Calculated properties

crystal & symmetry & case & functional & remark & result \\
\hline
RhIn$_2$(10-10) surface & P-62m & t$_{film}$ = 6.4 Å & DFT-HSE06 & doubtful: it includes the strain energy of another functional's geometry & surface energy 1.11 J/m^2 \\
BiSb$_3$Te$_6$(0 1 0) surface & P2$_1$/m & t$_{film}$ = 8.5 Å & DFT-PBEsol & - & surface energy 0.28 J/m^2 \\
IrSiTe(0 1 0) surface & P2$_1$/c & t$_{film}$ = 9.4 Å & DFT-HSE06 & - & surface energy 1.54 J/m^2 \\
Zr2FeAl3 & R-3m & neutral Fe vacancy, 24-atom cell & PBEsol+DMFT & - & largest long-lived d-shell local moment in the paramagnetic state 1.203 μ_B; maximum instantaneous local moment of a d shell 2.089 μ_B \\